Calculated properties

compound  symmetry  system  method  result
monoclinic ordered GaAs0.8Sb0.2  Cm  -  PET-OMat-S (machine-learned potential)  V/N 25 Å³ per atom
orthorhombic ordered Sn0.25Ge0.25Si0.5O2  Cmmm  at 20 GPa  GGA-PBEsol  V/N 9 Å³ per atom
rhombohedral Li4AgInSn2  R-3m  -  PET-MAD-S 1.6 (machine-learned potential)  V/N 18 Å³ per atom
MgGeO2  P4mm  -  PBE0@PBE  calculated lowest direct bandgap 3.695 eV